{"compound": "interstitially incorporated Cu in amorphous Pd₈₀Si₂₀", "system": "relaxed from the largest voids, mean over sites", "method": "RPBE on r²SCAN geometries", "remark": "the same calculation in r2SCAN missed its lab check; a learned potential made the glass; some hops end in hardly any well; single hops understate the barrier to diffusion", "smallest single-jump activation barrier [eV]": 0.80}
{"compound": "interstitially incorporated Ir in amorphous Ru₅₀Ta₅₀", "system": "relaxed from the largest voids, mean over sites", "method": "RPBE on r²SCAN geometries", "remark": "the same calculation in r2SCAN missed its lab check; a learned potential made the glass; single hops understate the barrier to diffusion", "smallest single-jump activation barrier [eV]": 0.96}
{"compound": "interstitially incorporated W in amorphous Ta₃₆Si₁₄N₅₀", "system": "relaxed from the largest voids, mean over sites", "method": "RPBE on r²SCAN geometries", "remark": "the same calculation in r2SCAN missed its lab check; a learned potential made the glass; the glass settled further at some sites; a lower path may be missing; single hops understate the barrier to diffusion", "smallest single-jump activation barrier [eV]": 1.79, "solution energy at the easiest hop's saddle against bulk W [eV]": 3.19}
{"compound": "interstitially incorporated Pd in amorphous Ti₄₂C₁₇N₄₁", "system": "relaxed from the largest voids, mean over sites", "method": "r2SCAN", "remark": "this method missed its lab check; a learned potential made the glass; other atoms move most in some hops; some hops end in hardly any well; single hops understate the barrier to diffusion", "smallest single-jump activation barrier [eV]": 0.94, "solution energy at the easiest hop's saddle against bulk Pd [eV]": 1.35}
{"compound": "interstitially incorporated Ta in amorphous Cu₅₀Ta₅₀", "system": "relaxed from the largest voids, mean over sites", "method": "PBEsol on r²SCAN geometries", "remark": "the same calculation in r2SCAN missed its lab check; a learned potential made the glass; other atoms move most in some hops; single hops understate the barrier to diffusion", "smallest single-jump activation barrier [eV]": 1.36}
{"compound": "interstitially incorporated W in amorphous MoN", "system": "relaxed from the largest voids, mean over sites", "method": "PBEsol on r²SCAN geometries", "remark": "the same calculation in r2SCAN missed its lab check; a learned potential made the glass; other atoms move most in some hops; some hops end in hardly any well; single hops understate the barrier to diffusion", "smallest single-jump activation barrier [eV]": 1.27, "solution energy at the easiest hop's saddle against bulk W [eV]": 1.51}
{"compound": "interstitially incorporated W in amorphous Cu₅₀Ta₅₀", "system": "relaxed from the largest voids, mean over sites", "method": "RPBE on r²SCAN geometries", "remark": "the same calculation in r2SCAN missed its lab check; a learned potential made the glass; single hops understate the barrier to diffusion", "smallest single-jump activation barrier [eV]": 1.15}
{"compound": "interstitially incorporated Cu in amorphous Ti₄₂Si₈N₅₀", "system": "relaxed from the largest voids, mean over sites", "method": "r2SCAN", "remark": "this method missed its lab check; a learned potential made the glass; single hops understate the barrier to diffusion", "smallest single-jump activation barrier [eV]": 1.09, "solution energy at the easiest hop's saddle against bulk Cu [eV]": 1.78}
{"compound": "interstitially incorporated Sn in amorphous TaC", "system": "relaxed from the largest voids, mean over sites", "method": "PBEsol on r²SCAN geometries", "remark": "the same calculation in r2SCAN missed its lab check; a learned potential made the glass; the glass settled further at some sites; some hops don't start from their lowest state; single hops understate the barrier to diffusion", "smallest single-jump activation barrier [eV]": 2.43, "solution energy at the easiest hop's saddle against bulk Sn [eV]": 3.36}
{"compound": "interstitially incorporated Pt in amorphous TiN", "system": "relaxed from the largest voids, mean over sites", "method": "r2SCAN", "remark": "this method missed its lab check; a learned potential made the glass; other atoms move most in some hops; the glass settled further at some sites; single hops understate the barrier to diffusion", "smallest single-jump activation barrier [eV]": 1.75, "solution energy at the easiest hop's saddle against bulk Pt [eV]": 2.23}